ordered CsRb1.5K0.5TaO4 (space group P1) | PBE0 | average volume per atom 23.4 Å^3/atom